Calculated properties

LiCsTeBr₄Cl₂ in C2 was studied in SevenNet-l3i5+D3(BJ) (machine-learned potential), where its isotropic shear modulus μ (Hill approximation) equals 3.99 GPa, its VRH Young's modulus equals 10.92 GPa, its maximum zone-centre phonon frequency ω_max of the modelled cell equals 279.4 cm-1, its formation energy referenced to the P312 phases of CsLiTeCl₆ and CsLiTeBr₆ equals -5.094 meV atom⁻¹, its νH equals 0.367 and its polycrystalline longitudinal elastic wave velocity vl equals 2.360 km s⁻¹.
A sheet of Ag2TcBr6 in R-3 (1 layer) was studied in rVV10, where its vacuum work function equals 5.93 eV.
Within GGA-PBEsol, Al_Ru[0] (next to 8 Al) in Al₂Ru₃Ti in P4/mmm (24-atom supercell, referenced to the pure elements) is found to have an energy of formation of 0.13 eV.
Within HSE, a ZnRu₂Cr(110) slab in P4/mmm (slab thickness = 8.1 Å) is found to have a vacuum work function of 4.80 eV.
Al₂In₂N₃P in Cmm2 was studied in GGA-PBEsol, where its average volume per atom equals 14.9 Å^3/atom.
Within GGA-PBEsol, P_O in H₂MnOCl₂ in Pnma (dopant: P, 25%) (remark: doubtful: the moment doesn't fit the electron count, so bands are partly filled on this k-mesh) is found to have a total magnetic moment per cell of 19.4 Bohr magnetons and a largest on-site spin moment of 4.239 Bohr magnetons.
GaMg₃ in Pm3̄m was studied in LDA (remark: doubtful: it includes the strain energy of another functional's geometry), where its formation energy equals -0.09 eV per atom.
Within OFR2, Au2In2SnSb in P-4m2 is found to have a density of states within about 0.4 eV of the Fermi energy of 0.408 states/eV per atom.
Within r2SCAN+SOC, cesium manganese tribromide (CsMnBr₃) in P6₃/mmc (remark: not the ground state) is found to have a net magnetization of 1.00 μB per atom.
Within ωB97X, MgP2H10O10 in P-1 is found to have a theoretical largest spacing between adjacent energy levels near the Fermi level of 11.79 eV and a theoretical electronic gap between occupied and empty levels of 11.79 eV.
Ge_As in Ga₄P₃As in P222₁ (substitution level 1/4) was studied in r²SCAN (remark: doubtful), where its total magnetic moment per cell equals 0.222 Bohr magnetons and its largest on-site spin moment equals 0.051 Bohr magnetons.
Within r²SCAN, W substituting for Ta (site 2 of 3) in Ta6NbN7 in Pm (1 in 12) is found to have an energy of substitution of 1.94 eV.
Ti3Ta2Al2C3 in R3m was studied in HSE, where its density of states within about 0.4 eV of the Fermi energy equals 0.253 states/eV per atom.
A neutral Zn vacancy (9-fold site) in Y3Zn4Al7 in P-1 (28-atom cell) was studied in TASK, where its density of states within about 0.4 eV of the Fermi energy equals 0.333 states/eV per atom.
In₄AuPd₃Zr₄Mg₄ in P4̄3m was studied in r²SCAN, where its theoretical density equals 7.635 g/cc, its avg. NN distance rNN equals 2.928 Å, its cell length a equals 6.787 Å, its average bond length from Pd to its 8 closest atoms equals 2.932 Å and its average bond length from Au to its 8 closest atoms equals 2.960 Å.
Fe_Ru in Ru₂MoTi₃ in P4/mmm (substitution level 1/8) was studied in MS0 (remark: doubtful: it includes the strain energy of another functional's geometry), where its energy of substitution equals 0.95 eV.